When a C atom (in C8H13Pt; bonded to 3 C) of reacted Pt(MeCp)Me3 (split into C8H13Pt (on Ge and Si) and CH3 (on Si)) on bare Si₀.₅Ge₀.₅(100) in the p(2×2) buckled-dimer reconstruction (adsorbed at a surface density of 0.82 × 10¹⁴ per cm²) is calculated with r²SCAN+rVV10 (remark: one random arrangement of the alloy; other products may be lower), the lower end of the C–C bond-length range is 1.41 Å, the longest C–C bond is 1.49 Å and the height relative to the topmost heavy atom of the surface before adsorption is 2.7 Å.